DFT results

Crystal & Space group & Case & Functional & ΔE_f(q = +1) with the Fermi energy at the VBM [eV] & ΔE_f(q = 0) with the Fermi energy at the VBM [eV] \\
\hline
HgZnS2 & P-4m2 & Al on Zn's site, in the growth that favours it most & r2SCAN with HSE06 band edges & -1.07 & 0.46 \\